Computed values

BiRhTe (No. 198) by r²SCAN => optical dielectric constant calculated with r2SCAN 31.89
CaN₆ (No. 70) by r²SCAN => optical dielectric constant calculated with r2SCAN 3.01
GaGeI (No. 63) by r²SCAN => optical dielectric constant calculated with r2SCAN 9.31
SrBi2Nb2O9 (I4/mmm) by r²SCAN => optical dielectric constant calculated with r2SCAN 5.87
Al₂GeN₄Zn (No. 31) by r²SCAN => optical dielectric constant calculated with r2SCAN 4.78
NaS₂Sb (No. 12) by r²SCAN => optical dielectric constant calculated with r2SCAN 17.01
perovskite LaN₃W by r²SCAN => optical dielectric constant calculated with r2SCAN 11.76
AgCdGaTe₃ (No. 122) by r²SCAN => optical dielectric constant calculated with r2SCAN 9.09
InKO₈W₂ (No. 164) by r²SCAN => optical dielectric constant calculated with r2SCAN 2.82
chalcopyrite AgInSe₂ by r²SCAN => optical dielectric constant calculated with r2SCAN 8.45; vs experimental value: electronic permittivity 7.2 (chalcopyrite)
CaFe2O4-type Al₂MgO₄ by r²SCAN => optical dielectric constant calculated with r2SCAN 3.09; vs experimental value: Al2MgO4 (Fd-3m): electronic permittivity 3 (from n squared)
Ba2HfO4 (I4/mmm) by r²SCAN => optical dielectric constant calculated with r2SCAN 4.07